formula	system	functional	remark	a [Å]
rock-salt GaN doped with 8.33 at.% Gd (cation basis)	unstressed, disorder represented by a single Ga44Gd4N48 quasirandom cell	r2SCAN+rVV10	not checked against measurements	4.298